DFT results

hydrogen-terminated silicon (110) with one Si-H bond per top-layer atom, etch step (*Si)Si(OH)3 + H2O(g) + NH3(g) → *SiH + NH3(g) + Si(OH)4(g) (H2O breaking the last Si-Si back bond, with NH3 as the proton's relay; once the site has reacted with 2 H2O), 1.25 nm² surface cell | HSE06-D3(BJ)//r2SCAN+rVV10 (remark: its k-points omit Γ, so the gap may be too wide; may include the relief of strain in an etched pit) | computed thin-slab band gap including surface states after the reaction step and removal of any gaseous product: 2.55 eV | E_HOMO of the reacted slab (E_vac = 0, any gas product removed): -5.59 eV | E_LUMO of the reacted slab (E_vac = 0, any gas product removed): -3.03 eV